With PBE0-D3(BJ), we obtain for the gas-phase reaction Mo(PhEt)(CO)3 → Mo(PhEt)(CO)2 + CO (PhEt: ethylbenzene) a Mo-C distance to the leaving ligand in the reactant of 1.969 Å, a total Wiberg-Mayer bond order to the leaving ligand of 1.09, a relaxed force constant of the bond that breaks of 283 N/m, a Bader charge on the leaving ligand in the reactant of -0.34 e and an electronic dissociation energy to unrelaxed fragments of 258 kJ/mol. With HSE06 on r²SCAN geometries, we obtain for a Ga atom (bonded to 4 O; 2.73 Å from the defect) (the lower in coupling of 2 such) at an O vacancy holding two H (charge +2; as one H on metal and a hydroxyl; the missing O was bonded to 1 Ga and 3 Zn; nearest metals Ga at 1.7 Å, Zn at 2.0 Å, Zn at 2.1 Å, Zn at 2.4 Å and Ga at 3.3 Å) in amorphous In-Ga-Zn-O (In:Ga:Zn = 1:3:6) (remark: such values missed their lab check; a learned potential made the glass; includes a lasting rearrangement of the glass; the sign means little, as η is near 1) a quadrupole coupling C_Q of ⁷¹Ga of 11.5 MHz. With RPBE//rev-vdW-DF2, we obtain for the (111) surface of HfSi in Pnma (outer planes as cut: Si/Hf/Si/Hf at depths of 0.0/0.7/0.8/1.1 Å, axes: 6.9 × 3.8 × 5.2 Å) (remark: not checked against measurements) a surface energy of 1.64 J/m2. Calculations on the gas-phase dissociative electron attachment e⁻ + RhCl → Rh + Cl⁻ with r²SCAN-D4//ωB97X-D3(BJ) (remark: not checked against measurements; a ground state's spin is unsure; an atom's spin-orbit lowering may be too small) yield a thermochemical threshold energy at 0 K of 0.00 eV. With BEEF-vdW on rescaled rev-vdW-DF2 geometries, we obtain for Cu(100) with one Cu atom 1.8 Å below the surface replaced by Mo (remark: the same calculation in rev-vdW-DF2 missed its lab check on pure metals) a substitution energy (Mo taken from solid Mo, Cu returned to solid Cu) of 1.78 eV and a segregation energy (from the like site 5.4 Å deep, negative if this site is favored) of 0.04 eV. With DFT-r2SCAN, we obtain for wurtzite ZnO in P6_3mc (remark: the longest shear waves are probably too slow) a direction-averaged slow transverse sound speed of 2.38 km/s and a direction-averaged fast transverse sound speed of 2.73 km/s. Calculations on the etch step *MoO + *O → MoO2(g) (the Mo is an adatom, and takes O from the terrace) on Mo(110) with 0.9 O per nm² on its terrace (1.12 nm² cell) with rev-vdW-DF2//r²SCAN+rVV10 (remark: not checked against measurements; a higher saddle may lie on the way; its electronic state is in doubt; other bonds change too; the open-shell product is less sure) yield an overall barrier (largest rise from any state to a later one, desorption included) of 6.30 eV. Calculations on the gas-phase ion-pair formation e⁻ + TeMe(NCO) → Te(NCO)⁻ + CH3⁺ + e⁻ with ωB97M-V//ωB97X-D3(BJ) (remark: not checked against measurements) yield a thermochemical threshold energy at 0 K of 9.51 eV. Calculations on the reaction GeH4(g) + H* → GeH3* + H2(g) (exchange with a surface group; the two bonds swap partners) at a surface Si atom on H-terminated Si(001)-(2×1) under −3.0% biaxial strain (lateral cell area of 2.22 nm²) with r²SCAN+rVV10 yield a zero-point correction to the activation barrier (from the adsorbed state) of -0.10 eV, a zero-point correction to the transition-state energy (relative to the separated reactants) of -0.07 eV, a zero-point correction to the adsorption energy before reaction of 0.03 eV and a zero-point correction to the reaction energy (from the separated reactants to the separated products) of -0.10 eV. Calculations on an isolated pair of neutral Cl and Ge atoms (lowest electronic state found) with scalar-relativistic r²SCAN yield a highest occupied orbital energy (0.5 Å apart) of -1.84 eV, a highest occupied orbital energy (0.6 Å apart) of -3.06 eV, a highest occupied orbital energy (0.7 Å apart) of -2.48 eV, a highest occupied orbital energy (0.8 Å apart) of -2.39 eV, a highest occupied orbital energy (0.9 Å apart) of -2.41 eV and a highest occupied orbital energy (1 Å apart) of -2.46 eV. Calculations on the gas-phase dissociative ionization e⁻ + TaCl4(NC4H8) → TaCl3(NC4H8) + Cl⁺ + 2 e⁻ (ligand: pyrrolidino) with ωB97M-V//ωB97X-D3(BJ) (remark: not checked against measurements) yield a thermochemical threshold energy at 0 K of 16.82 eV. Calculations on H atom transfer from adsorbed CH2CHCHC to the Si-terminated Mo3Si(110) surface, leaving CHCHCHC* with harmonic transition-state theory on r²SCAN+rVV10//rev-vdW-DF2 (remark: the same calculation in rev-vdW-DF2 missed its lab check on barriers) yield a log10 of the forward rate constant in s⁻¹ (200 °C) of 5.1, a log10 of the forward rate constant in s⁻¹ (300 °C) of 6.4, a log10 of the forward rate constant in s⁻¹ (400 °C) of 7.4 and a log10 of the backward rate constant in s⁻¹ (300 °C, per site at unit coverages) of 7.7.